Calculated properties

two-atom system of uncharged Sc and In in free space, pair energy minus the sum of the isolated-atom energies, lowest state found by scalar-relativistic LDA (remark: not checked against measurements) → interaction potential at an internuclear distance of 1.3 Å 44.97 eV, interaction potential at an internuclear distance of 1.4 Å 30.27 eV, interaction potential at an internuclear distance of 1.5 Å 20.14 eV, interaction potential at an internuclear distance of 1.6 Å 13.30 eV, interaction potential at an internuclear distance of 1.8 Å 5.384 eV, interaction potential at an internuclear distance of 2 Å 1.579 eV